Calculated properties

[hybrid DFT (HSE06)] polar Pca2₁ ZrO2 containing Be on 9.38% of cation sites together with compensating O-site vacancies on 4.69% of O sites, σ = 0, Zr29Be3O61 SQS (one configuration), monodomain, direction 1 = longest axis, direction 3 = +P defined from the fluorite structure (remark: not checked against measurements; a more distorted form of the stress-free polar phase is lower): piezoelectric strain coefficient d33 = 0.8 pm/V, piezoelectric strain coefficient d31 = -1.1 pm/V, piezoelectric strain coefficient d32 = -1.1 pm/V, piezoelectric strain coefficient d15 = 0.3 pm/V, piezoelectric strain coefficient d24 = 8.4 pm/V, thin-film piezoelectric coefficient d33,f along c, substrate-clamped = 0.01 pm/V
[ωB97M-V//ωB97X-D3(BJ)] homogeneous gas reaction BCl3 + SiH3 → BCl2 + SiH3Cl (abstraction route) (remark: this method missed its lab check on activation energies): enthalpy of activation at 298 K (doublet pathway, from separated reactants) = 48.2 kJ/mol
[harmonic transition-state theory on rev-vdW-DF2] surface reaction PO(ads) → O(ads) + P(ads) on Al/Ir-terminated IrAl(110) (remark: this method missed its lab check on barriers): log10 of the rate constant of the forward reaction in s⁻¹ at 200 °C = 7.0, log10 of the rate constant of the forward reaction in s⁻¹ at 300 °C = 8.1, log10 of the rate constant of the forward reaction in s⁻¹ at 400 °C = 8.8, base-10 logarithm of the per-site reverse rate constant in s⁻¹ at 300 °C and unit coverages = 7.7
[PBEsol + transition-state theory with r2SCAN vibrations] Zr4Al3 in P6/mmm, stoichiometric crystal (remark: the same calculation in r2SCAN missed its lab check on diffusion in compounds; leaves out a mechanism that could be faster; a lower path may exist): Arrhenius activation energy of the basal-plane mass-transport diffusion coefficient of Zr (not the tracer coefficient) at 300 °C = 4.56 eV, log10[D_Zr (cm² s⁻¹)] for net mass transport, not tracer diffusion, at 100 °C, ⊥ c = -61.9, log10[D_Zr (cm² s⁻¹)] for net mass transport, not tracer diffusion, at 300 °C, ⊥ c = -40.4, log10[D_Zr (cm² s⁻¹)] for net mass transport, not tracer diffusion, at 400 °C, ⊥ c = -34.4
[r2SCAN ΔSCF on r2SCAN+rVV10 geometries] clean NiSi(010) slab (Miller indices referred to the Pnma cell with b shortest), surface Si atom (bonded to 4 Ni and Si, and to C of the adsorbate; 0.1 Å above the adsorbate-free surface's top heavy atom) beside reacted CF2 (split into CF (on Ni and Si) and F (on Si)), coverage = 0.89/nm2 (remark: its lab check passed, but had no case like this; the thin slab distorts; the surface is metastable, as it has a lower form; other products may be lower): Si 2p3/2 BE (vs. E_F, one-point calibration to experiment) = 99.20 eV, E_B(Si 2p3/2) − E_B(substrate Si 2p3/2) = -0.36 eV, Si 2p3/2 BE shift from the substrate line (initial-state part only) = -0.40 eV, final-state component of the Si 2p3/2 CLS (referenced to the substrate line) = 0.04 eV
[LC-ωPBE-D3(BJ)/SMD//B3LYP-D4] acid-hydrolytic rupture of the Si–N linkage of Si(NH2)2(OH)-N(SiH3)2 (a molecular model of silicon nitride) by H3O⁺ in aqueous media, associative attack at 1 molar etchant, with 3 more water molecules included explicitly (remark: this method missed its lab check; probably overstates the barrier, as another protonated group would leave first; ωB97M-V's Si-N barriers are far below those from measured etch rates): Gibbs free energy barrier at 25 °C (largest rise from the reactants or any preceding minimum) = 67.5 kJ/mol, log10 of the pseudo-first-order Eyring rate constant per bond in s⁻¹ at 25 °C and 1 mol/L etchant = 1.0
[DFT (r2SCAN)] low-density a-InGaZnO4 model with ρ = 5.53 g·cm⁻³, In atom (bonded to 4 O; 2.87 Å from the defect) at interstitial H (charge -1; as H on metal; nearest metals Zn at 1.7 Å, In at 1.9 Å, Zn at 2.9 Å, In at 2.9 Å and In at 3.4 Å) (remark: not checked against measurements; a learned potential made the glass; usually not the lowest form at this charge; without the cell's charged background, about 0.2 eV higher per unit of positive charge; with the core hole its sign may differ): initial-state In 1s core-level binding energy shift relative to the In average in the defect-free film = 0.14 eV, initial-state In 1s core-level binding energy shift relative to the same atom in the defect-free structure = -0.03 eV
[DFT-PBEsol] RuAl in Pm-3m, fluorine interstitial (F_i) (remark: not checked against measurements): formation energy above that of the most favorable F site, at the Ru-rich extreme where the formation energy of a native defect falls to zero = 0.86 eV, formation energy above that of the most favorable F site, at the Al-rich extreme where the formation energy of a native defect falls to zero = 1.99 eV, relative formation energy of F (most stable site = 0) at chemical potentials midway between the two limits = 1.42 eV
[rev-vdW-DF2] adsorbed CO on the (10-15) surface of ruthenium, in-plane cell area 1.35 nm² (remark: a forced packing, past saturation): surface work function at 17.7 adsorbates/nm² = 6.43 eV, mean Bader charge per adsorbate at 17.7 per nm² = -0.27 e
[PBEsol (partly with r2SCAN force constants) + T-matrix and Boltzmann transport] zinc blende Ge0.5Si0.5 in F-43m, magnesium dopant on a germanium site (MgGe), ordered cell, defect charge -2, scattering by free carriers not included (remark: the same calculation in r2SCAN missed its lab check on dopants that give free carriers; the change in the bonds probably reaches beyond the atoms calculated; the real, disordered material conducts heat much less well): critical defect density n_c for a 10% loss of lattice thermal conductivity (LTC) at room temperature = 3.3e+18 per cm³, critical defect density n_c for a 50% loss of lattice thermal conductivity (LTC) at room temperature = 5.7e+19 per cm³
[DFT (r2SCAN)] the Σ17 (410)[001] symmetric tilt grain boundary in diamond-cubic C (remark: not checked against measurements): W_sep (work of separation) = 7.34 J m⁻²
[ωB97M-V//ωB97X-D3(BJ)] the gas-phase ion-pair formation e⁻ + SnCl3(acac) → SnCl2(acac)⁺ + Cl⁻ + e⁻, acac: acetylacetonato (remark: not checked against measurements): 0 K thermochemical threshold energy = 6.53 eV